A neutral Se vacancy (site 1 of 2) in Zn8S5Se2Te in P3m1 (48-atom cell, from the pure elements) was studied in LDA (remark: doubtful: it includes the strain energy of another functional's geometry), where its formation energy E_f equals 3.82 eV.
V_Pd^{×} in Pt2Pd in I4/mmm, #139 (27-atom host supercell, Pd-rich regime) was studied in LDA (remark: doubtful: it includes the strain energy of another functional's geometry), where its formation energy E_f equals 1.95 eV.
Within PBEsol, V_In^{×} (site 2 of 3) in In3Ga4P6As in Cm, #8 (28-atom host supercell, chemical potentials taken from the elemental phases) is found to have a formation energy E_f of 3.97 eV.
Vac_V^{×} (site 1 of 2) in V2CGe in R3m, #160 (28-atom host supercell, chemical potentials taken from the elemental phases) was studied in LDA (remark: doubtful: it includes the strain energy of another functional's geometry), where its formation energy E_f equals 3.27 eV.
V_Co^{×} in Fe2CoGe in P4/mmm, #123 (32-atom host supercell, chemical potentials taken from the elemental phases) was studied in PBEsol, where its formation energy E_f equals 1.16 eV.
C_S^{×} in LiCNS in Pnma, #62 (32-atom host supercell, chemical potentials taken from the elemental phases) was studied in MACE-MPA-0 (machine-learned potential) (remark: doubtful: it relaxed to a cell whose proportions differ from the given one's by over 8%), where its formation energy E_f equals 3.75 eV.
Within LDA, Vac_Se^{×} (next to 1 Mo and 2 V) in MoVSe4 in Pmma, #51 (24-atom host supercell, chemical potentials taken from the elemental phases) (remark: doubtful: it includes the strain energy of another functional's geometry) is found to have a formation energy E_f of 2.66 eV.
Within WC, B_i^{×} in InAl2B3N6 in Cm, #8 (36-atom host supercell, chemical potentials taken from the elemental phases) (remark: doubtful: it includes the strain energy of another functional's geometry) is found to have a formation energy E_f of 1.65 eV.
V_Mn^{×} in MnCo2Ga4 in P4/mmm, #123 (28-atom host supercell, chemical potentials taken from the elemental phases) was studied in r²SCAN+rVV10 (remark: doubtful: it includes the strain energy of another functional's geometry), where its formation energy E_f equals 0.91 eV.
Within r²SCAN, V_Ti^{×} in Lu2TiO5 in C2/c, #15 (32-atom host supercell, chemical potentials taken from the elemental phases) (remark: doubtful: the cell's symmetry or starting geometry may have kept it from a lower structure) is found to have a formation energy E_f of 15.92 eV.
V_Mo^{×} in W3MoN4 in Pmn21, #31 (32-atom host supercell, chemical potentials taken from the elemental phases) was studied in r²SCAN, where its formation energy E_f equals -2.28 eV.
Within r²SCAN, V_Rh^{×} (next to 6 Mg and 2 Sn) in Mg5Rh6Sn in C2/m, #12 (36-atom host supercell, chemical potentials taken from the elemental phases) is found to have a formation energy E_f of 1.24 eV.
V_P^{×} (site 3 of 6) in Ga7AlP8 in Pm, #6 (32-atom host supercell, chemical potentials taken from the elemental phases) was studied in LDA (remark: doubtful: it includes the strain energy of another functional's geometry), where its formation energy E_f equals 3.77 eV.
Within HSE06, a neutral W-on-Co antisite (site 1 of 4) in Nb2WCo9 in P4/mmm (48-atom cell, from the pure elements) (remark: doubtful: it includes the strain energy of another functional's geometry) is found to have a formation energy E_f of 0.47 eV.
Ga_Au^{×} (site 4 of 4) in MgAu8Ga2 in P-1, #2 (33-atom host supercell, chemical potentials taken from the elemental phases) was studied in PBEsol, where its formation energy E_f equals 0.09 eV.
Within PET-MAD-S 1.6 (machine-learned potential), V_N^{×} in La2YGaN in P4/mmm, #123 (30-atom host supercell, chemical potentials taken from the elemental phases) is found to have a formation energy E_f of 4.09 eV.
Within PET-OMAD-S (machine-learned potential), Te_Se^{×} (site 4 of 4) in Pt3TeSSe4 in P3m1, #156 (36-atom host supercell, chemical potentials taken from the elemental phases) (remark: doubtful: it includes the strain energy of another functional's geometry) is found to have a formation energy E_f of 0.06 eV.
Pt_Ag^{×} in Pt7Ag in Fm-3m, #225 (32-atom host supercell, Ag-rich regime) was studied in rev-vdW-DF2 (remark: doubtful: it includes the strain energy of another functional's geometry), where its formation energy E_f equals 0.18 eV.
Within r²SCAN+D3(BJ), a neutral Rb vacancy in RbK2SbBr6 in R3 (40-atom cell, from the pure elements) is found to have a formation energy E_f of 4.38 eV.
A neutral Sc vacancy (site 2 of 3) in Sc2Se3 in R-3 (40-atom cell, Sc-rich) was studied in PBEsol, where its formation energy E_f equals 7.01 eV.
Within HSE06, V_Sb^{×} (site 1 of 3) in In4AsSb3 in Pm, #6 (32-atom host supercell, chemical potentials taken from the elemental phases) (remark: doubtful: it includes the strain energy of another functional's geometry) is found to have a formation energy E_f of 2.76 eV.
Within LDA, Vac_Fe^{×} in V2Fe3Ge in P63/mmc, #194 (36-atom host supercell, chemical potentials taken from the elemental phases) (remark: doubtful: it includes the strain energy of another functional's geometry) is found to have a formation energy E_f of 1.97 eV.
V_Pd^{×} (next to 8 Mg and 2 Pd) in SrMg9Pd3 in P-1, #2 (26-atom host supercell, chemical potentials taken from the elemental phases) was studied in r²SCAN (remark: doubtful: it includes the strain energy of another functional's geometry), where its formation energy E_f equals 2.52 eV.
V_Ge^{×} in Si4C3Ge in Pmn21, #31 (32-atom host supercell, chemical potentials taken from the elemental phases) was studied in optB88-vdW (remark: doubtful: it includes the strain energy of another functional's geometry), where its formation energy E_f equals -0.17 eV.